DFT results

The etch step (*O)3SiCl + HF(g) + H2O(g) → (*O)2SiClF + *OH + H2O(g) (HF breaking the Si-O back bond, with H2O as the proton's relay) on SiO2(101) surface in the α-cristobalite phase with a silanol number of 4.9 OH/nm² (single silanols) (1.63 nm² slab model) was studied in r2SCAN+rVV10 (remark: not checked against measurements; a better way to the gas may need less), where its desorption energy of the gaseous product equals 0.53 eV.